DFT results

Within r2SCAN meta-GGA, Hf substituting for Cu in delafossite ScCuO2 (R-3m) (1 in 7) (remark: doubtful) is found to have a substitutional energy of -0.1 eV.

Within r2SCAN meta-GGA, a Pb dopant on a Ga site (8-fold site) in Ga<sub>3</sub>Pt<sub>4</sub>YLa<sub>2</sub> (C222, no. 21) (1 in 9) (remark: doubtful) is found to have a substitutional energy of 0.2 eV.

A Sc dopant on a Mo site in MoBaO<sub>3</sub> (P6<sub>3</sub>/mmc, no. 194) (1 in 8) was studied in PET-MAD-S 1.6 (machine-learned potential), where its substitutional energy equals -4.2 eV.

A P dopant on a Si site (site 5 of 5) in Ti<sub>3</sub>Si<sub>5</sub>C<sub>8</sub> (Cm, no. 8) (1 in 10) was studied in TPSS (remark: doubtful: it includes the strain energy of another functional's geometry), where its substitutional energy equals 1.0 eV.

Within HSE06 hybrid DFT, a Ge dopant on an As site (site 1 of 2) in Ga<sub>5</sub>N<sub>2</sub>As<sub>2</sub>Sb (R3m, no. 160) (1 in 8) (remark: doubtful: it includes the strain energy of another functional's geometry) is found to have a substitutional energy of 1.3 eV.

Within HSE06 hybrid DFT, a Si dopant on a Sb site in SnPt<sub>5</sub>Sb (P4/mmm, no. 123) (1 in 4) (remark: doubtful: it includes the strain energy of another functional's geometry) is found to have a substitutional energy of -1.0 eV.

Within PET-OMat-S (machine-learned potential), an Al dopant on a Zn site in Zn<sub>2</sub>Sr<sub>2</sub>Sb<sub>2</sub>O (P6<sub>3</sub>/mmc, no. 194) (1 in 12) is found to have a substitutional energy of -0.4 eV.

Within r2SCAN meta-GGA, a Cd dopant on a Pt site in Pt<sub>3</sub>Co (Pm-3m, no. 221) (1 in 24) (remark: doubtful: it includes the strain energy of another functional's geometry) is found to have a substitutional energy of 0.2 eV.

A Ru dopant on a Fe site (3-fold site) in BiSnFe<sub>2</sub>O<sub>6</sub> (R3, no. 146) (1 in 8) was studied in HSE06 hybrid DFT (remark: not the ground state), where its substitutional energy equals 2.1 eV.

Within SevenNet-0 (machine-learned potential), a Sb dopant on a Bi site in BiSc<sub>4</sub>As<sub>2</sub> (P2<sub>1</sub>/m, no. 11) (1 in 4) (remark: doubtful: it relaxed to a cell whose proportions differ from the given one's by over 8%) is found to have a substitutional energy of -0.6 eV.

Within SevenNet-0 (machine-learned potential), an Os dopant on a Fe site in FeV<sub>4</sub>Ge<sub>3</sub> (C2/c, no. 15) (1 in 4) is found to have a substitutional energy of 0.3 eV.

Within r2SCAN meta-GGA, the point defect Mo_{Nb} in TiNbWAl9 (Cm) (1 in 5) is found to have a substitutional energy of 0.5 eV.

Within rev-vdW-DF2, a Sn dopant on an Al site (12-fold site) in Al<sub>6</sub>Co<sub>5</sub> (C2/m, no. 12) (1 in 18) (remark: doubtful: it includes the strain energy of another functional's geometry) is found to have a substitutional energy of 1.1 eV.

A Cl dopant on a Te site (next to 1 Cd and 3 Zn) in Zn<sub>2</sub>HgCd<sub>3</sub>Te<sub>6</sub> (Pm, no. 6) (1 in 12) was studied in TPSS (remark: doubtful: it includes the strain energy of another functional's geometry), where its substitutional energy equals 0.5 eV.

Within vdW-DF-cx, a Cd dopant on a Si site in Mn5Si3-type Y<sub>5</sub>Si<sub>3</sub> (1 in 18) (remark: doubtful: it includes the strain energy of another functional's geometry) is found to have a substitutional energy of 1.9 eV.

A Hg dopant on a Cd site in CdNa<sub>2</sub>STe (P3m1, no. 156) (1 in 9) was studied in HSE06 hybrid DFT, where its substitutional energy equals 0.7 eV.

A Co dopant on a Mg site in Y<sub>2</sub>MgN (P6<sub>3</sub>/mmc, no. 194) (1 in 8) was studied in DFT (PBEsol), where its substitutional energy equals 1.7 eV.

A Ca dopant on a Bi site in GeBi<sub>2</sub>Te<sub>4</sub> (R-3m, no. 166) (1 in 8) was studied in PET-OMat-S (machine-learned potential) (remark: doubtful: it includes the strain energy of another functional's geometry), where its substitutional energy equals -2.5 eV.

Cd substituting for Cu in Rb2NaCuF6 (Fm-3m) (1 in 4) was studied in SevenNet-l3i5 (machine-learned potential), where its substitutional energy equals -0.6 eV.

Within SCAN, a Ge dopant on an Al site in Al<sub>2</sub>Ru (I4/mmm, no. 139) (1 in 32) is found to have a substitutional energy of 1.1 eV.

Within PET-OMat-S (machine-learned potential), a Sn dopant on a Mg site in TiMg (P4/nmm, no. 129) (1 in 18) is found to have a substitutional energy of -0.7 eV.

Within r²SCAN+SOC, a Te dopant on an I site in Cu<sub>2</sub>AgI<sub>4</sub> (I-4, no. 82) (1 in 20) (remark: doubtful: it includes the strain energy of another functional's geometry) is found to have a substitutional energy of 1.1 eV.

Within DFT (PBEsol), Co substituting for Ni (next to 12 Ni) in Ni7Sn (Fm-3m) (1 in 28) is found to have a substitutional energy of 0.0 eV.

A Cl dopant on a Se site (next to 3 Pb and 3 Sn) in SnPb<sub>2</sub>S<sub>2</sub>Se (P1, no. 1) (1 in 6) was studied in PET-MAD-S 1.6 (machine-learned potential), where its substitutional energy equals -0.5 eV.